Within r²SCAN+D3(BJ), ordered Al0.5Ga0.5Sb (P3m1, trigonal) (remark: doubtful: it includes the strain energy of another functional's geometry) is found to have an energy of mixing from AlSb and GaSb in the P63mc structure of 2.780 meV/atom.
Within PBE+D3, the (010) surface of Ga2Al3P2As3 (Cm) (4.0 Å film) is found to have an ionization potential of 5.61 eV.
Within r²SCAN, a nanosheet of In4SSeTe2 (Cm, monoclinic) (2 monolayers) (remark: doubtful) is found to have an ionization potential of 5.29 eV.
Within PBE, the neutral point defect V_{N} in GaN ((0001) biaxial strain ε = +4.5%, 36-atom cell, N-rich limit) is found to have a defect formation energy of 3.31 eV.